First-principles data

mitrofanovite Pt3Te4, Re incorporated on the Pt sublattice (RePt) (next to 3 Pt and 3 Te), 1 in every 12 substituted
functional: AM05
remark: doubtful: it includes the strain energy of another functional's geometry
ΔE_sub: 2.39 eV

skutterudite BaPt4Ge12, Ag incorporated on the Pt sublattice (AgPt), 1 in every 8 substituted
functional: PET-MAD-S 1.6 (machine-learned potential)
ΔE_sub: 1.95 eV

AgInSe2 in R-3m, Zn substituting for In, 1 in 7
functional: MACE-MPA-0 (machine-learned potential)
ΔE_sub: 0.60 eV

Pb3Sn3S4Se2 in P-1, Al incorporated on the Sn sublattice (AlSn) (next to 3 S and 3 Se), 1 in every 9 substituted
functional: PET-MAD-S 1.6 (machine-learned potential)
ΔE_sub: -0.91 eV

Y5Ni2Te in Fmmm, I incorporated on the Te sublattice (ITe), 1 in every 4 substituted
functional: HSE06 hybrid DFT
ΔE_sub: 1.44 eV

Sr10Si10O in C2/m, Ca substituting for Sr (14-fold site), 1 in 20
functional: r²SCAN+D3(BJ)+SOC
remark: doubtful: it includes the strain energy of another functional's geometry
ΔE_sub: -0.48 eV

Ac2PH2Br in P-3m1, Te incorporated on the Br sublattice (TeBr), 1 in every 4 substituted
functional: HSE06 hybrid DFT
ΔE_sub: 2.15 eV

A15 V3Sn, Sb incorporated on the Sn sublattice (Sb_{Sn}), 1 in every 8 substituted
functional: DFT (PBEsol)
ΔE_sub: -0.63 eV

In6AlAs6Sb in Cm, Sn incorporated on the As sublattice (SnAs) (site 2 of 6), 1 in every 18 substituted
functional: r²SCAN+D3(BJ)
remark: doubtful: it includes the strain energy of another functional's geometry
ΔE_sub: 1.55 eV

SrCaSn2O6 in Pmn21, Sb incorporated on the Ca sublattice (SbCa), 1 in every 4 substituted
functional: r²SCAN+rVV10
remark: doubtful: it includes the strain energy of another functional's geometry
ΔE_sub: 6.91 eV

Hf5S3Se5Te2 in P3m1, Br incorporated on the Se sublattice (BrSe) (site 2 of 5), 1 in every 15 substituted
functional: optB88-vdW
remark: doubtful: it includes the strain energy of another functional's geometry
ΔE_sub: -0.12 eV

post-perovskite MgGeO3 in Cmcm, Pb substituting for Ge, 1 in 6
functional: r2SCAN meta-GGA
ΔE_sub: 3.61 eV

rock-salt cadmium selenide, Sr incorporated on the Cd sublattice (SrCd), 1 in every 16 substituted
functional: r2SCAN meta-GGA
ΔE_sub: -3.17 eV

Ca2Pd6Sb3 in P31m, Bi incorporated on the Sb sublattice (BiSb), 1 in every 9 substituted
functional: OFR2
ΔE_sub: 0.79 eV

chalcopyrite zinc tin antimonide, Na incorporated on the Zn sublattice (NaZn), 1 in every 8 substituted
functional: DFT (PBEsol)
ΔE_sub: 0.77 eV

In8P4As3Sb in Cm, Hg substituting for In (site 7 of 8), 1 in 16
functional: DFT (PBEsol)
ΔE_sub: 0.85 eV